Simulation summary

an O vacancy near the interface of amorphous Al2O3 on amorphous SiO2, 1.2 Å into the amorphous Al2O3 from interface 2 | HSE (remark: one site in one model; the glass itself may hold the carrier; this method missed its lab check) | -1/-2 trap level above the valence band edge of amorphous Al₂O₃ 5.35 eV